DFT results

Calculations on a Ga atom (bonded to 5 O; 3.33 Å from the defect) at interstitial H (charge +1; as a hydroxyl; nearest metals Ga at 2.4 Å, Ga at 2.5 Å, In at 3.0 Å, Ga at 3.2 Å and Ga at 3.3 Å) in non-crystalline In-Ga oxide of metal composition In:Ga = 1:2 with LAK on r2SCAN geometries (remark: such values missed their lab check; a learned potential made the glass; includes a lasting rearrangement of the glass) yield a ⁷¹Ga quadrupole coupling constant (C_Q) of 17.1 MHz.
With optB88-vdW//rev-vdW-DF2, we obtain for the elementary step SiH2I2* → SiH2I* + I* on NbSi2(10-12) (Si termination) with CH3O pre-adsorbed at 7.8 per nm² (1.53 nm² cell) (remark: the same calculation in rev-vdW-DF2 missed its lab check on clean surfaces' barriers; the saddle has no imaginary mode on a rigid slab; the surface itself rearranges; the layer rearranges into a higher form than its reference, and a lower one may exist; any barrier to entering the layer is left out) an apparent activation barrier, referenced to the gas-phase reactant of 2.38 eV.